Within HSE06, a sheet of InTe (two layers, turned 180°, Te over a hollow) is found to have a calculated band-gap energy of 1.59 eV.